- Ti6PdAu [#200], point defect Cu(Pd), 1 of 4 replaced: LDA (remark: doubtful: it includes the strain energy of another functional's geometry) substitution energy 1.24 eV
- Y2NiPdAs2 [#26]: r2SCAN-L N(E) within ~0.4 eV of EF 0.392 states/eV per atom
- LaPd2O4 [#88], neutral point defect La(Pd), 28-site supercell: PBEsol N(E) within ~0.4 eV of EF 0.519 states/eV per atom
- Y3ScIn4, (110) film, about 10 Å thick: LDA work function φ 3.31 eV
- Ag5Cu2 [C2/m]: r2SCAN average volume per atom 15.6 Å³ per atom
- CoAg2Cu3 [#164]: GAM net spin moment 0.28 μB per atom
- Cd3Hg2Zn3S8 [#156], neutral point defect V(S) (site 3 of 8), 48 atoms per supercell, pure elements as reference: SevenNet-0 (machine-learned potential) ΔEf 1.41 eV
- Nb5WC3N3 [#156], neutral point defect V(C) (site 1 of 3), 48 atoms per supercell, pure elements as reference: HSE06 (remark: doubtful: it includes the strain energy of another functional's geometry) ΔEf 1.15 eV
- Ca2Sb2O2Se3 [#12]: HSE06 computed band gap 0.66 eV
- BaPtTe [#63]: r2SCAN polycrystalline shear modulus in the Voigt-Reuss-Hill approximation 27.65 GPa, Hill-averaged Young's modulus 72.28 GPa, polycrystalline Poisson's ratio ν (Hill average) 0.307, polycrystalline P-wave velocity 3.376 km s⁻¹, speed of sound (shear waves, polycrystal) 1.781 km s⁻¹, Debye characteristic temperature from elastic data 192.5 K
- Cs3Ag3As2 [#166]: PET-MAD-S 1.6+D3(BJ) (machine-learned potential) heat of formation -0.42 eV/atom
- Hf2TaSSe5 [P3m1], neutral Se vacancy (site 5 of 5), 36-atom cell: r2SCAN+D3(BJ)-ATM N(E) within ~0.4 eV of EF 0.358 states/eV per atom
- Al4PAs3 [#156], (11-20) facet, 7.9 Å slab: SCAN+rVV10 electron affinity 3.81 eV
- TaNi3 [R-3m], (0001) surface, 6.4 Å film: HSE06 (remark: doubtful: it includes the strain energy of another functional's geometry) specific surface energy 2.43 J/m²
- Fe3Pt2Ni [#123], (110) facet, 3.7 Å slab: HSE06 (remark: doubtful: it includes the strain energy of another functional's geometry) specific surface energy 2.02 J/m²
- Ti4Fe5Ga [#123]: r2SCAN a 2.932 Å, unit-cell parameter c 14.48 Å, density 7.208 g/cm^3, mean nearest-neighbor separation 2.509 Å, shortest interatomic distance 2.487 Å